DFT results

According to LDA, D022 NbPd3 (I4/mmm) has a density of electronic states g(E) within roughly 0.2 eV on either side of the Fermi level of 0.473 states/eV per atom and a Fermi velocity averaged over the Fermi surface of 4.609 10⁵ m/s.

At the PBEsol level, Ru2CoNiAl4 (No. 65) (biaxially strained by -3% in the (001) plane) shows a density of electronic states g(E) within roughly 0.2 eV on either side of the Fermi level of 0.519 states/eV per atom, an E_strain of 25.06 meV per atom and an average in-plane stress (σxx + σyy)/2 (tensile > 0) of -10.60 GPa.

At the LDA level, WSnS3Se (No. 156) shows a density of electronic states g(E) within roughly 0.2 eV on either side of the Fermi level of 0.230 states/eV per atom.

At the PBE level, ZrTiSi2 (No. 25) (under 10 GPa) shows a density of electronic states g(E) within roughly 0.2 eV on either side of the Fermi level of 0.504 states/eV per atom.